Calculated properties

SiO<sub>2</sub>/Si(001) stack (structure 3), Si atom (bonded to 1 O at 1.61 Å, 1 S at 2.12 Å and 2 Si at 2.29 to 2.30 Å; bonded to the added S; 2.7 Å into the Si from the interface) at a regular Si-Si bond with added S (charge 0; 1.5 Å into the Si from the interface) in a stack / HSE06 ΔSCF (remark: atoms' shifts narrowly missed their lab check; one small model of the interface; the frozen core made Si's shifts 12% too large in test molecules) / Si 2p BE shift vs. the same atom without the defect 0.59 eV